HSE06 on r2SCAN geometries gives an O atom (bonded to 2 In and 1 Zn; 3.61 Å from the defect) at an O vacancy (charge +2; the missing O was bonded to 1 In, 1 Ga and 1 Zn; nearest metals In at 2.1 Å, Ga at 2.3 Å, Zn at 2.4 Å, In at 3.0 Å and In at 3.4 Å) in amorphous-phase InGaZnO₄ (remark: such values missed their lab check; a learned potential made the glass) a ¹⁷O quadrupole coupling constant (C_Q) of 4.91 MHz.